First-principles data

formula, space group, system, functional, result
monoclinic Cs2Li2NpSe4, #12, neptunium-237 Mössbauer spectra, r2SCAN+rVV10, Np Mössbauer isomer shift with respect to NpAl2 0.00 mm/s
triclinic NpTeCl9, #2, neptunium-237 Mössbauer spectra, r2SCAN+rVV10, Np Mössbauer isomer shift with respect to NpAl2 -28 mm/s
orthorhombic CsLiNp2Se4, #63, neptunium-237 Mössbauer spectra, r2SCAN+rVV10, Np Mössbauer isomer shift with respect to NpAl2 25 mm/s
monoclinic Sr2UNpN6, #12, neptunium-237 Mössbauer spectra, r²SCAN, Np Mössbauer isomer shift with respect to NpAl2 -74 mm/s
monoclinic CaAc2NpO6, #14, neptunium-237 Mössbauer spectra, r²SCAN, Np Mössbauer isomer shift with respect to NpAl2 -11 mm/s
tetragonal CaNpRh5P2, #123, neptunium-237 Mössbauer spectra, r²SCAN, Np Mössbauer isomer shift with respect to NpAl2 -30 mm/s
Eu6NpO12, R-3, 237Np Mössbauer spectrum, r²SCAN, Np Mössbauer isomer shift with respect to NpAl2 -61 mm/s
triclinic Li2CaNpCl8, #2, neptunium-237 Mössbauer spectra, r²SCAN, Np Mössbauer isomer shift with respect to NpAl2 -4 mm/s
Cs3Tl2NpSe6, C2/m, 237Np Mössbauer spectrum, r2SCAN+rVV10, Np Mössbauer isomer shift with respect to NpAl2 -3 mm/s
rhombohedral LiCa2NpO6, #146, neptunium-237 Mössbauer spectra, r²SCAN, Np Mössbauer isomer shift with respect to NpAl2 -85 mm/s; signed quadrupole coupling constant (QCC) of Np 26.53 mm/s; electric field gradient V_zz at Np 13.6 ×10²¹ V/m²; η of the EFG at Np 0.00
cubic Cs4CaNp3O12, #229, neptunium-237 Mössbauer spectra, r²SCAN, Np Mössbauer isomer shift with respect to NpAl2 -56 mm/s
monoclinic Cs3NpBr6, #14, neptunium-237 Mössbauer spectra, r²SCAN, Np Mössbauer isomer shift with respect to NpAl2 29 mm/s
orthorhombic CsNpOsO6, #74, neptunium-237 Mössbauer spectra, r²SCAN, Np Mössbauer isomer shift with respect to NpAl2 -57 mm/s
monoclinic Ba2AcNpS6, #14, neptunium-237 Mössbauer spectra, r2SCAN+rVV10, Np Mössbauer isomer shift with respect to NpAl2 -22 mm/s
hexagonal NpZn3P3, #194, neptunium-237 Mössbauer spectra, r²SCAN, Np Mössbauer isomer shift with respect to NpAl2 17 mm/s
monoclinic Rb2PaNp2Se6, #12, neptunium-237 Mössbauer spectra, r2SCAN+rVV10, Np Mössbauer isomer shift with respect to NpAl2 22 mm/s
K2Ac2NpS6, C2/m, 237Np Mössbauer spectrum, r2SCAN+rVV10, Np Mössbauer isomer shift with respect to NpAl2 -3 mm/s
monoclinic Rb3UNp2Se6, #12, neptunium-237 Mössbauer spectra, r2SCAN+rVV10, Np Mössbauer isomer shift with respect to NpAl2 25 mm/s
orthorhombic BaNiNp2S4, #63, neptunium-237 Mössbauer spectra, r²SCAN, Np Mössbauer isomer shift with respect to NpAl2 24 mm/s
monoclinic U3NpOs2, #8, neptunium-237 Mössbauer spectra, r²SCAN, Np Mössbauer isomer shift with respect to NpAl2 -11 mm/s
monoclinic Li2ScNpSe4, #10, neptunium-237 Mössbauer spectra, r²SCAN, Np Mössbauer isomer shift with respect to NpAl2 20 mm/s
RbNaNpCl6, P-31c, 237Np Mössbauer spectrum, r²SCAN, Np Mössbauer isomer shift with respect to NpAl2 -5 mm/s
Na2CeNpSe4, P2/m, 237Np Mössbauer spectrum, r2SCAN+rVV10, Np Mössbauer isomer shift with respect to NpAl2 23 mm/s
monoclinic K3Tl2NpS6, #12, neptunium-237 Mössbauer spectra, r2SCAN+rVV10, Np Mössbauer isomer shift with respect to NpAl2 -6 mm/s